crystal  case  functional  average outward displacement of the defect's nearest neighbors [Å]  maximum change in position of a host atom [Å]
vacancy-ordered double perovskite Rb2SnCl6  neutral chlorine-on-tin antisite, 36-atom simulation cell  PBEsol  -0.002  0.318